| formula | symmetry | theory | formation energy [eV per atom] |
|---|---|---|---|
| BaIrInGe | P4/nmm | r²SCAN | -0.59 |
| IrPtZn2 | P4/mmm | r²SCAN | -0.41 |
| ScHfGa6 | P4/mmm | r²SCAN | -0.45 |
| Ca2PdAs2 | C2/m | r²SCAN | -1.10 |